First-principles data

YFePdSi2 (space group I-4m2) by TM => DOS near E_F (about ±0.4 eV) 0.557 states/eV per atom
Ta3Nb2TiC6 (space group P1) by r2SCAN => DOS near E_F (about ±0.4 eV) 0.317 states/eV per atom
LiFeO3 (space group P1), Mn on the Fe site (site 2 of 2), 1/6 substitution by PBEsol (remark: not the ground state) => total magnetization of the cell 17 Bohr magnetons, maximum atom-resolved spin moment 2.146 Bohr magnetons
PdPtCuAl (space group Fmmm) by r2SCAN => E_f -0.7 eV per atom
Ag4TeSe3S2 (space group Cm) by PET-OMat-S (machine-learned potential) => average volume per atom 21 Å³ per atom
NbSn (space group Cmcm), (001) surface, 4.4 Å film by optB88-vdW => DOS near E_F (about ±0.2 eV) 0.974 states/eV per atom
(101)-oriented Pt5PdCu4 surface (space group P4/mmm), t_film = 10.8 Å by r2SCAN => surface energy σ 2.0 J m-2
CrNi2 (space group I4/mmm) by MVS => DOS near E_F (about ±0.2 eV) 1.096 states/eV per atom, average electron speed at the Fermi level 3.003 10⁵ m/s
LaCo2BP (space group I4mm), K substituting for La, 1 in 5 by PET-OMat-S (machine-learned potential) => substitution energy E_sub 2.5 eV
Hf6NO (space group P-31c), Zr on the Hf site, 2.78% Zr substitution by r2SCAN => DOS near E_F (about ±0.4 eV) 0.485 states/eV per atom
In4Ga2AlP7 (space group Cm), neutral Ga vacancy (site 1 of 2), 42-atom cell by r2SCAN => mean outward NN displacement Δr around the defect -0.041 Å, maximum host-atom displacement 0.136 Å
(100)-oriented ordered AlP0.5As0.5 surface (space group Pca2_1), t_film = 10.2 Å by sX-LDA => calculated energy gap 1.7 eV
Sr2Au4AgSn3 (space group P-4m2), neutral vacant Au site (site 2 of 3), calculated in a cell of 30 atoms by r2SCAN+SOC => DOS near E_F (about ±0.4 eV) 0.387 states/eV per atom
Mg2Pd5Ag2Au3 (space group C2/m) by SevenNet-l3i5 (machine-learned potential) => average volume per atom 17 Å³ per atom
MnPtRhPd6 (space group Cm) by PBEsol (remark: not the ground state) => net magnetic moment μ 0.5 μ_B/atom
Y2Sc2CSb2 (space group I4/mmm) by MS1 => DOS near E_F (about ±0.2 eV) 0.868 states/eV per atom
(010)-oriented Sn2BiSbSe5 surface (space group Cm), t_film = 11.7 Å by r2SCAN => CBM depth below vacuum 3.7 eV
Ni6In2SnSb (space group P-6m2), (11-20) surface, 8.3 Å film by PBEsol => DOS near E_F (about ±0.2 eV) 0.678 states/eV per atom
LiNbO3-type MgTiO3 (space group R3c), Ir substituting for Ti, 25% Ir by GW (G₀W₀@r2SCAN) => calculated HOMO-LUMO gap 0.935 eV
kesterite CZGS (space group I-4), Sn on the Zn site, 1/5 substitution by r2SCAN => length of lattice vector a 5.332 Å, c-axis lattice parameter 10.73 Å, ⟨d_NN⟩ (dopant site, 4-fold coordination) 2.714 Å, relative change in volume per atom 2.861 %
CdHg3S2Te2 (space group Amm2) by HSE06 => E_f -0.3 eV per atom
NiAuCu2Zn4 (space group R-3m) by r2SCAN => DOS near E_F (about ±0.4 eV) 0.278 states/eV per atom
(001)-oriented Au3InSbBi surface (space group P2_1/m), t_film = 8.8 Å by PBEsol => WF 4.4 eV
Hf3ZrS5Te3 (space group P3m1), Sb on the Te site (site 3 of 3), 1/12 substitution by rVV10 => DOS near E_F (about ±0.4 eV) 0.254 states/eV per atom
MnTa2S4Se2 (space group P3m1), Zr on the Ta site (site 1 of 2), 1/8 substitution by rVV10 (remark: not the ground state) => substitution energy E_sub -0.7 eV
HfPdSi2 (space group Pmc21), (010) surface, 20.9 Å film by PET-OMAD-S (machine-learned potential) => surface energy σ 2.6 J m-2
AmI2 (space group P21/c), (001) surface, 7.6 Å film by r2SCAN => maximum atom-resolved spin moment 6.875 Bohr magnetons
CaGe2O5 (space group Pbam), Si substituting for O (site 3 of 4), 1 in 20 by HSE06 => substitution energy E_sub 4.6 eV
TiHg (space group P4/mmm), (101) surface, 14.4 Å film by HSE06 => calculated energy gap 0.0 eV
(110)-oriented HfPd4Zn5 surface (space group P4/mmm), t_film = 6.5 Å by PBEsol => WF 4.6 eV
Ti6RuFe, (100) film, about 11 Å thick ({110} on the underlying tetragonal axes), with Ni for the outermost Fe by HSE06 => calculated energy gap 0.0 eV
AlB2-type niobium diboride (space group P6/mmm), Br on the B site, 25% Br substitution by SCAN+rVV10 => DOS near E_F (about ±0.4 eV) 0.471 states/eV per atom